MgSn₄Se₅ [C2/m], As-for-Se substitution (site 2 of 3), 1 in 15 / r2SCAN (remark: doubtful: the cells may differ in a second way, such as a distortion that only some of them made, so their differences needn't come from the stated change) / substitutional energy: 0.90 eV
RbF₂ [I4/mmm], Ba-for-Rb substitution, 1 in 8 / HSE06 (remark: doubtful: it includes the strain energy of another functional's geometry) / substitutional energy: -6.67 eV
ZrTeS₄, Nb-for-Te substitution in a sheet, 1 in 6 / r2SCAN / substitutional energy: -3.28 eV
corundum-type divanadium trioxide, Sb-for-vanadium substitution, 1 in 16 / r2SCAN (remark: doubtful) / substitutional energy: 5.01 eV
Sr2Ir3CuGe4 [C222], Al substituting for Ge (site 1 of 3), 1 in 12 / r2SCAN / substitutional energy: -0.52 eV
Ba5Sr5Mg2 [C2/m], Na substituting for Sr (13-fold site), 1 in 15 / r2SCAN+rVV10+SOC (remark: doubtful: it includes the strain energy of another functional's geometry) / substitutional energy: 0.25 eV
SnSiGe₂ [P4̄m2], Bi-for-Ge substitution (next to 4 Si), 1 in 16 / PBEsol / substitutional energy: 0.99 eV
Pb₃HfZr₂O₉ [P3m1], Bi-for-Pb substitution (site 3 of 3), 1 in 9 / WC (remark: doubtful: it includes the strain energy of another functional's geometry) / substitutional energy: 2.03 eV
Hf₂Pt₉Zn [P4/mmm], Cu-for-Pt substitution (site 2 of 4), 1 in 18 / PBEsol / substitutional energy: 0.74 eV
SbTeBr [P3m1], As-for-Te substitution, 1 in 9 / HSE06+D3(BJ) (remark: doubtful: it includes the strain energy of another functional's geometry) / substitutional energy: 1.05 eV
Mg₂PdO₄ [Imma], Li-for-Mg substitution (6-fold site), 1 in 16 / r2SCAN / substitutional energy: 3.74 eV
AgInSe₂ (AISe) [R3̄m], Mn-for-Ag substitution, 1 in 7 / PET-OMat-S (machine-learned potential) / substitutional energy: -0.47 eV
Sr₂NiPoO₆ [C2/m], Se-for-O substitution (5-fold site), 1 in 18 / r2SCAN / substitutional energy: 3.60 eV
Cs2NaLiTe2 [P-4m2], I substituting for Te, 1 in 8 / HSE06 / substitutional energy: 1.24 eV
Cd₄SSe₃ [P3m1], Hg-for-Cd substitution (site 3 of 8), 1 in 24 / MACE-MPA-0 (machine-learned potential) / substitutional energy: 0.87 eV
Cr₃Si (trichromium silicide) [Pm3̄n], Pd-for-Cr substitution, 1 in 24 / SOGGA (remark: doubtful: it includes the strain energy of another functional's geometry) / substitutional energy: 1.61 eV
SnGeSe₄, Bi-for-Sn substitution in a sheet, 1 in 4 / HSE06 (remark: doubtful: it includes the strain energy of another functional's geometry) / substitutional energy: 1.20 eV
Sr2Zn4Ga3Ge [C222], Al substituting for Ga (4-fold site), 1 in 9 / r2SCAN / substitutional energy: 0.17 eV
Si (elemental silicon), Cd substitutional, 1 in 54 / LDA (remark: doubtful: it includes the strain energy of another functional's geometry) / substitutional energy: 2.13 eV
Y₂LuScO₆ [P6̄m2], S-for-O substitution (next to 3 Lu), 1 in 18 / PBEsol / substitutional energy: 4.50 eV
ScOsGe [P-62m], As substituting for Ge (next to 6 Os and 3 Sc), 1 in 9 / HSE06 / substitutional energy: 0.30 eV
WC-type ruthenium monoboride, Bi-for-Ru substitution, 1 in 18 / MACE-MPA-0 (machine-learned potential) / substitutional energy: 4.46 eV
Ti₃Ag [P4/nmm], Li-for-Ag substitution, 1 in 8 / HSE06 / substitutional energy: -0.02 eV
CsCaMnCl₆ [C2], I-for-Cl substitution (site 1 of 3), 1 in 18 / r2SCAN / substitutional energy: 0.97 eV
In₅SnSb₃Te [P1], Mg-for-In substitution (site 5 of 5), 1 in 15 / HSE06 (remark: doubtful: it includes the strain energy of another functional's geometry) / substitutional energy: 0.05 eV
moncheite (platinum ditelluride), Na-for-Pt substitution, 1 in 9 / HSE06 / substitutional energy: 1.71 eV
Ti₃Ir₂NiAl₃ [P6̄2m], Ga-for-Al substitution, 1 in 9 / HSE06 / substitutional energy: 0.13 eV
Pt₃Bi₂Se₂ [I2₁3], Te-for-Se substitution, 1 in 8 / r2SCAN / substitutional energy: 0.24 eV
Pb3O4 [Pbam], Ru substituting for Pb (site 2 of 2), 1 in 12 / MACE-MPA-0 (machine-learned potential) / substitutional energy: 1.89 eV
Pd₂Ag₇ [P6̄2m], Li-for-Ag substitution (13-fold site), 1 in 21 / PET-OMAD-S (machine-learned potential) / substitutional energy: -0.59 eV
Mg2Rh3In [P4/mmm], Al substituting for In, 1 in 4 / PET-OMat-S (machine-learned potential) / substitutional energy: -1.14 eV
TaNb₅Mo₆ [C2/m], Ti-for-Nb substitution (site 3 of 3), 1 in 10 / vdW-DF-C09 (remark: doubtful: it includes the strain energy of another functional's geometry) / substitutional energy: 0.06 eV